the aqueous cleavage of the Si-O bond of Si-OH at a bridgehead of the cage Si(OSiH2O)3SiH (a cluster model of SiO2) by water, 3 further explicit waters, in pure water, associative path by ωB97M-V/SMD//B3LYP-D4 (remark: this method missed its lab check) → electronic energy of adduct INT3 minus the sum of the electronic energies of the isolated reactants -12.8 kJ mol⁻¹, relative electronic energy of TS4 (Si–O bond breaking, separated reactants set to zero) -7.6 kJ mol⁻¹, electronic energy of the post-reaction complex with respect to the separated reactants -35.6 kJ mol⁻¹
breaking of the Si-N bond of Si(OSiH3)(NH2)2-NHSiH3 by HF together with HCl in water (silicon oxynitride cluster model), extra explicit H2O: 3, etchant: 1 mol/L, preassociated, mechanism: associative by ωB97M-V/SMD//B3LYP-D4 (remark: this method missed its lab check) → electronic energy of adduct INT3 minus the sum of the electronic energies of the isolated reactants -235.4 kJ mol⁻¹, relative electronic energy of TS4 (Si–N bond breaking, separated reactants set to zero) -193.6 kJ mol⁻¹, electronic energy of the post-reaction complex with respect to the separated reactants -216.2 kJ mol⁻¹
the aqueous cleavage of the Ge-O bond of Ge(OH)F2-OSiH3 (a cluster model of SiGe's oxide) by OH⁻, 3 further explicit waters, etchant at 1 mol/L, associative path by ωB97M-V/SMD//B3LYP-D4 (remark: this method missed its lab check) → electronic energy of adduct INT3 minus the sum of the electronic energies of the isolated reactants -161.3 kJ mol⁻¹, electronic energy of TS4 relative to separated reactants, 2 H transfers -123.7 kJ mol⁻¹, IM4 adduct electronic energy relative to the sum of the isolated reactant energies -143.6 kJ mol⁻¹, ΔE_el(TS5, Ge–O cleavage) vs. separated reactants -138.2 kJ mol⁻¹, electronic energy of the post-reaction complex with respect to the separated reactants -169.1 kJ mol⁻¹